DFT results

[ωB97M-V//r2SCAN+rVV10 with a CCSD(T) cluster correction] mono-H-terminated Si(100)-(2×1) (one H bonded to each dimer atom), etch step (*Si)2Si(OH)2 + HF(g) → (*Si)SiF(OH)2 + *SiH (HF breaking the Si-Si back bond; once the site has reacted with 1 H2O), in-plane supercell area: 1.18 nm2 (remark: r2SCAN+rVV10 missed its lab check on barriers): activation barrier relative to the adsorbed state = 1.78 eV, transition-state energy relative to the separated reactants = 1.39 eV, Ea,rev = 2.68 eV
[HSE06-D3(BJ)//r2SCAN+rVV10 with a CCSD(T) cluster correction] α-cristobalite SiO2(101) at a single-silanol coverage of 4.9 groups/nm², etch step (*O)3Si(NH2) + HF(g) → (*O)2SiF(NH2) + *OH (HF breaking the Si-O back bond), lateral cell size: 1.63 nm² (remark: r2SCAN+rVV10 missed its lab check on barriers; a higher saddle may lie on the way): activation barrier relative to the adsorbed reactants = 1.54 eV, transition-state energy relative to the separated reactants = 0.86 eV, activation energy of the reverse reaction = 0.53 eV